DFT results

- W(110) (clean surface), surface W atom (bonded to 10 W, and to Mo of the adsorbate; level with the adsorbate-free surface's top heavy atom) beside reacted MoF6 (split into F4Mo (on W) and 2 × F (on W)), adsorbate coverage of 0.88 per nm²: RPBE ΔSCF on r2SCAN+rVV10 geometries (remark: its lab check passed, but had no case like this; other products may be lower) W 4f7/2 core-electron binding energy (CEBE) from E_F on a scale anchored to one measured line 31.04 eV, XPS chemical shift of W 4f7/2 from the substrate component -0.35 eV
- amorphous In-Ga-Zn oxide (In:Ga:Zn = 2:2:1), Ga atom (bonded to 5 O at 1.90 to 1.97 Å), defect-free, quenched sample 3: DFT-r2SCAN (remark: such values missed their lab check; a learned potential made the glass) ⁷¹Ga quadrupole coupling constant (C_Q) 13.8 MHz, EFG asymmetry parameter η 0.38
- gaseous GaCl2⁺, singlet, cation of: gallium dichloride: ωB97X-D3(BJ) vibrational zero-point energy 0.080 eV
- the gas-phase dissociation Si(SiMe3)F2⁻ → SiF2 + SiMe3⁻: ωB97M-V//ωB97X-D3(BJ) (remark: not checked against measurements) dissociation energy at 0 K 1.98 eV
- amorphous HfO2 with 6.7 OH per nm², reaction OH* + Hhfac → hfac* + H2O (Hhfac = hexafluoroacetylacetone (enol)), 1.19 nm² cell, gas at 10 Pa: transition-state theory on optB88-vdW//r2SCAN+rVV10 (remark: not checked against measurements; one patch of a glass that a learned potential made; other bonds change too; with estimated vibrations) E_a,des of the gaseous product at 250 °C (Arrhenius) 1.70 eV, log10 of the first-order rate constant for desorption of the gaseous product in s⁻¹ at 250 °C -1.2
- β-Si3N4(0001) with 6.0 Si-H and 6.0 NH per nm², reaction N-H* + SiMe3(NMe2) → N-SiMe3* + HNMe2 (SiMe3(NMe2) = (dimethylamino)trimethylsilane), 1.50 nm² cell: ωB97M-V//r2SCAN+rVV10 with a CCSD(T) cluster correction (remark: not checked against measurements) adsorbed-product state energy with respect to the isolated reactants -0.20 eV, ΔE_r for non-interacting reactants going to non-interacting products 0.15 eV, energy required to desorb the gaseous product 0.36 eV
- gas-phase dissociative electron attachment e⁻ + SnF(dmamp) → Sn(dmamp)⁻ (rearranged) + F, dmamp: 1-dimethylamino-2-methyl-2-propoxo: ωB97M-V//ωB97X-D3(BJ) (remark: not checked against measurements) 0 K thermochemical threshold energy 5.11 eV
- gaseous RhOCl, name: chlorooxorhodium: ωB97X-D3(BJ) Rh–O separation 1.649 angstrom, Rh–Cl separation 2.216 angstrom, angle Cl-Rh-O 132 °
- the reaction cyclo[CH(SiH3)CHCHCHCH]* → cyclo[CH(SiH2)CHCHCHCH]* + H* on Si/Ti-terminated C54-TiSi2(131) (axes a < b < c): harmonic transition-state theory on optB88-vdW//rev-vdW-DF2 (remark: the same calculation in rev-vdW-DF2 missed its lab check on barriers) log₁₀ of the forward rate constant k_f (s⁻¹) at 200 °C 12.8, log₁₀ of the forward rate constant k_f (s⁻¹) at 300 °C 12.9, log₁₀ of the forward rate constant k_f (s⁻¹) at 400 °C 12.9, log10 of the reaction probability per gas-surface collision at 300 °C 0.0
- the reaction SiI2* → SiI* + I* on Si-terminated IrSi(011) (axes b < a < c): harmonic transition-state theory on optB88-vdW//rev-vdW-DF2 (remark: the same calculation in rev-vdW-DF2 missed its lab check on barriers) log₁₀ of the forward rate constant k_f (s⁻¹) at 200 °C 9.5, log₁₀ of the forward rate constant k_f (s⁻¹) at 300 °C 10.1, log₁₀ of the forward rate constant k_f (s⁻¹) at 400 °C 10.5, log10 of the reaction probability per gas-surface collision at 300 °C 0.0
- the gas-phase dissociation NHCl2 → NHCl + Cl: PBE0-D3(BJ)//ωB97X-D3(BJ) (remark: not checked against measurements) bond dissociation energy (BDE) at 0 K 1.95 eV
- C-type yttrium oxide, copper dopant on an yttrium site, most stable configuration of each charge state: DFT-HSE06 (remark: the supercell may bias an open shell's anisotropy; its two charges lie on unlike sites or axes; not checked against measurements) (0/-1) charge transition level above the VBM at -1.5% hydrostatic volume change 1.610 eV, (0/-1) charge transition level above the VBM at +1.5% hydrostatic volume change 1.340 eV, defect level (0/-1) above E_v with -2% biaxial strain in the (001) plane, in the energetically preferred orientation 1.620 eV, defect level (0/-1) above E_v with +2% biaxial strain in the (001) plane, in the energetically preferred orientation 1.215 eV, Fermi level above E_V at which the stable charge state changes between 0 and -1, for the lowest-energy defect orientation at -1% strain under uniaxial stress along [110] 1.480 eV, Fermi level above E_V at which the stable charge state changes between 0 and -1, for the lowest-energy defect orientation at +1% strain under uniaxial stress along [110] 1.403 eV
- NbAs in I41md, free-standing 1.29 nm diameter [110] nanowire, 36 atoms per repeat, as Nb18As18, 300 K, current along the wire: RPBE on rescaled r2SCAN geometries (remark: not checked against measurements; partly reconstructed from the ideal cut; the k-mesh may miscount a channel) G_ball (ΔE_F = -0.2 eV) 5.70 G₀, G_ball (ΔE_F = -0.1 eV) 5.83 G₀, G_ball (ΔE_F = +0.1 eV) 4.11 G₀, G_ball (ΔE_F = +0.2 eV) 3.91 G₀
- Rh(CH2CHCH2)3* dissociation to Rh(CH2CHCH2)2(CH2CHCH)* + H* on H/Rh(111) with an initial coverage of 5.1 H atoms/nm², A = 1.57 nm²: harmonic transition-state theory on rev-vdW-DF2 (remark: this method missed its lab check on clean surfaces' barriers; may be too fast, as any rise to the separated fragments isn't counted) log₁₀ of the forward rate constant k_f (s⁻¹) at 200 °C 8.7, log₁₀ of the forward rate constant k_f (s⁻¹) at 300 °C 9.4, log₁₀ of the forward rate constant k_f (s⁻¹) at 400 °C 9.9
- α-AlF3 (11-20), ligand transfer F* + Si(CH3)4 → CH3* + SiF(CH3)3, which hands CH3 to a top Al atom (originally bonded to 5 F), cell area 1.39 nm²: transition-state theory on rev-vdW-DF2//r2SCAN+rVV10 (remark: r2SCAN+rVV10 missed its lab check on barriers) log10 of the first-order rate constant in s⁻¹ for reaction of the adsorbed reactant at 150 °C 0.0, log10 of the first-order rate constant in s⁻¹ for reaction of the adsorbed reactant at 250 °C 2.3, log10 of the first-order rate constant in s⁻¹ for reaction of the adsorbed reactant at 350 °C 4.0
- Ti(NH)Cl3* → TiNCl3* + H* on N/Ti-terminated TiN(100): harmonic transition-state theory on optB88-vdW//rev-vdW-DF2 (remark: the same calculation in rev-vdW-DF2 missed its lab check on barriers) log₁₀ of the forward rate constant k_f (s⁻¹) at 200 °C -3.5, log₁₀ of the forward rate constant k_f (s⁻¹) at 300 °C -0.7, log₁₀ of the forward rate constant k_f (s⁻¹) at 400 °C 1.3, log10 of the reverse rate constant in s⁻¹ at 300 °C, per site at unit coverages 6.7